{"formula": "monoclinic Ba2MgSi2O7", "xc": "r²SCAN", "single-crystal elastic constant C44 [GPa]": 31.3, "single-crystal elastic constant C55 [GPa]": 42.2, "single-crystal elastic constant C66 [GPa]": 30.4, "single-crystal elastic constant C15 [GPa]": -19.4, "single-crystal elastic constant C25 [GPa]": 5.8, "single-crystal elastic constant C35 [GPa]": -12.5}
{"formula": "BaCa2LaCu", "sg": "P4/mmm, no. 123", "xc": "r²SCAN", "single-crystal elastic constant C11 [GPa]": 41.4, "single-crystal elastic constant C12 [GPa]": 10.1, "single-crystal elastic constant C13 [GPa]": 14.6, "single-crystal elastic constant C33 [GPa]": 45.9, "single-crystal elastic constant C44 [GPa]": 14.3, "single-crystal elastic constant C66 [GPa]": 7.9}
{"formula": "YSc2ZrAs4", "sg": "P2/m", "xc": "r²SCAN", "single-crystal elastic constant C11 [GPa]": 179, "single-crystal elastic constant C12 [GPa]": 48.2, "single-crystal elastic constant C13 [GPa]": 62.9, "single-crystal elastic constant C22 [GPa]": 180, "single-crystal elastic constant C23 [GPa]": 63.2, "single-crystal elastic constant C33 [GPa]": 165}
{"formula": "BaZnVF7", "sg": "P2_1/c, no. 14", "xc": "r²SCAN+U", "single-crystal elastic constant C11 [GPa]": 89.2, "single-crystal elastic constant C12 [GPa]": 53.2, "single-crystal elastic constant C13 [GPa]": 46.9, "single-crystal elastic constant C22 [GPa]": 106, "single-crystal elastic constant C23 [GPa]": 45.0, "single-crystal elastic constant C33 [GPa]": 117}